Calculated properties

Calculations on Ti2Ir6B (Fm-3m, No. 225) with r2SCAN yield a shear modulus of 168 GPa and a Young's modulus E of 426 GPa. Calculations on Sr24Hf3MoO32 (P4/mmm, No. 123) with r2SCAN yield a shear modulus of 58 GPa and a Young's modulus E of 145 GPa. With r²SCAN+rVV10, we obtain for Sc3CuSi2 (Pnma, No. 62) a shear modulus of 63 GPa and a Young's modulus E of 155 GPa. Calculations on Ta4ReAs4 (I4/m) with r2SCAN yield a shear modulus of 83 GPa and a Young's modulus E of 209 GPa. With r²SCAN+rVV10, we obtain for RbGaGeAs4 (Pnma, No. 62) a shear modulus of 21 GPa and a Young's modulus E of 52 GPa. With r²SCAN+rVV10, we obtain for MgPd6Sn (P4/mmm, No. 123) a shear modulus of 45 GPa and a Young's modulus E of 124 GPa. Calculations on TbSnGe (Cmcm) with r2SCAN yield a shear modulus of 45 GPa and a Young's modulus E of 112 GPa. With r2SCAN, we obtain for Na2Cr2O7 (P-1, No. 2) a shear modulus of 11 GPa and a Young's modulus E of 29 GPa. Calculations on Y2Al (Pnma) with r2SCAN yield a shear modulus of 31 GPa and a Young's modulus E of 79 GPa. Calculations on Cd2CoTeO6 (P21/c) with r²SCAN+U yield a shear modulus of 59 GPa and a Young's modulus E of 158 GPa. With r2SCAN, we obtain for double perovskite Sr2ScTaO6 (P2_1/c, No. 14) a shear modulus of 91 GPa and a Young's modulus E of 231 GPa. With r2SCAN, we obtain for YIrSi3 (I4mm, No. 107) a shear modulus of 66 GPa and a Young's modulus E of 170 GPa. With r2SCAN, we obtain for Ni7GeAs2 (I4/mmm, No. 139) a shear modulus of 70 GPa and a Young's modulus E of 186 GPa. Calculations on TiSb2 (I4/mcm, No. 140) with r2SCAN yield a shear modulus of 55 GPa and a Young's modulus E of 137 GPa. With r2SCAN, we obtain for Mg5Pd6Si (Cmmm) a shear modulus of 32 GPa and a Young's modulus E of 87 GPa. With PBEsol, we obtain for RbPt5Ge2 (P4/mmm, No. 123) a shear modulus of 29 GPa and a Young's modulus E of 76 GPa. With PBEsol, we obtain for W2N (P6_3/mmc, No. 194) a shear modulus of 140 GPa and a Young's modulus E of 374 GPa. Measurements on W2N (fcc, Fm-3m) find a Young's modulus of 388 GPa (N-deficient film, residual compressive stress 1.78 GPa). Calculations on Zr5CuIn3 (P-62m, No. 189) with PBEsol yield a shear modulus of 47 GPa and a Young's modulus E of 123 GPa. Calculations on Sc3Hf2Sb3 (P63/mcm) with r²SCAN+rVV10 yield a shear modulus of 53 GPa and a Young's modulus E of 134 GPa. Calculations on CaMg4Fe3P16O48 (P-1) with r²SCAN+U yield a shear modulus of 40 GPa and a Young's modulus E of 100 GPa. Calculations on Hf2TcIr (Fm-3m) with r2SCAN yield a shear modulus of 114 GPa and a Young's modulus E of 291 GPa. Calculations on Ta3W6Mo (P2_1/m, No. 11) with r2SCAN yield a shear modulus of 120 GPa and a Young's modulus E of 316 GPa. With r2SCAN, we obtain for Li4Sn3Se8 (C2/m, No. 12) a shear modulus of 24 GPa and a Young's modulus E of 59 GPa. With r²SCAN+U, we obtain for Fe2WO6 (Pbcn, No. 60) a shear modulus of 85 GPa and a Young's modulus E of 224 GPa. Calculations on LiUO2(BO3) (P2_1/c, No. 14) with r²SCAN+rVV10 yield a shear modulus of 35 GPa and a Young's modulus E of 90 GPa. Calculations on Y6Ni2Cu (Immm, No. 71) with PBEsol yield a shear modulus of 25 GPa and a Young's modulus E of 65 GPa. Calculations on AgZn2GaS4 (I-42m, No. 121) with r²SCAN+rVV10 yield a shear modulus of 27 GPa and a Young's modulus E of 74 GPa. Calculations on Lu4Zr3O12 (P-1, No. 2) with r2SCAN yield a shear modulus of 80 GPa and a Young's modulus E of 209 GPa. With r²SCAN+rVV10, we obtain for LaRuAl4Ge2 (P4/mmm) a shear modulus of 56 GPa and a Young's modulus E of 142 GPa. With r2SCAN, we obtain for Al4B6O15 (R3) a shear modulus of 80 GPa and a Young's modulus E of 195 GPa. With r2SCAN, we obtain for MgAl6O10 (Cm, No. 8) a shear modulus of 112 GPa and a Young's modulus E of 286 GPa. With r2SCAN, we obtain for Pd4CuGa (Cmmm) a shear modulus of 57 GPa and a Young's modulus E of 154 GPa.